{"formula": "Cr₃Rh₄", "sg": "I4/mmm, tetragonal", "case": "(100) slab, thickness t = 6.6 Å", "xc": "r2SCAN meta-GGA", "remark": "doubtful", "calculated band gap [eV]": 0.00}
{"formula": "TiMo3Se8", "sg": "Pmm2", "case": "neutral Se vacancy (site 3 of 4), 48-atom cell", "xc": "GFN1-xTB (tight binding)", "remark": "doubtful: it relaxed to a cell whose proportions differ from the given one's by over 8%", "density of states within about 0.4 eV of the Fermi energy [states/eV per atom]": 0.526}
{"formula": "SiSn₂Ti₃Zr₃", "sg": "P6̄2m, hexagonal", "case": "Zr-site Mn, 1 out of 9", "xc": "GGA-PBEsol", "density of states within about 0.4 eV of the Fermi energy [states/eV per atom]": 0.676, "electron spin polarization in an energy window around E_F [%]": 7.59, "total spin magnetic moment of the cell [μB]": 2.054, "maximum local spin moment [μB]": 3.003}
{"formula": "La2IrGe3", "sg": "P6/mmm", "case": "Cu substituting for Ir, 1 in 4", "xc": "PET-MAD-S 1.6 (machine-learned potential)", "substitution energy [eV]": 0.72}